{"formula": "Sr4Bi2O", "sg": "I4mm", "xc": "r2SCAN, an upper bound", "depth of the polar well [meV per atom]": 0.6, "barrier to reversing the polarisation [meV per atom]": 0.6}
{"formula": "MgZn4Se5", "sg": "Cmc21", "xc": "r2SCAN, an upper bound", "depth of the polar well [meV per atom]": 168.6, "barrier to reversing the polarisation [meV per atom]": 168.6}
{"formula": "AgBCd₂S₄", "sg": "Pmn2₁", "xc": "r2SCAN, an upper bound", "depth of the polar well [meV per atom]": 202.9, "barrier to reversing the polarisation [meV per atom]": 202.9}
{"formula": "CdBeS2", "sg": "I-42d", "xc": "r2SCAN, an upper bound", "depth of the polar well [meV per atom]": 0.0, "barrier to reversing the polarisation [meV per atom]": 0.0}